Simulation summary

## Ba5Sb4Te3 (P-3m1, trigonal), face: (0 0 1)
r²SCAN+rVV10 results
E_surf of the energetically most favourable (001) termination: 0.73 J/m^2
(001) work function for the energetically most favorable termination: 4.98 eV